Simulation summary

formula	method	interatomic distance R(Sc-C) of the newly created bond in the first product [Å]	first-product Mayer bond order for the newly created Sc–C bond	Hirshfeld partial charge on the Sc atom of the first product [e]	d(Zn–Br) of the new bond in the second product [Å]	second-product Mayer bond order for the newly created Zn–Br bond	Hirshfeld atomic charge of Zn in the second reaction product [e]
vapor-phase ligand metathesis of ScBr₃ with Zn(C₂H₅)₂ giving Sc(C₂H₅)Br₂ and Zn(C₂H₅)Br	ωB97X-D3(BJ)	2.11	1.02	0.55	2.24	1.04	0.48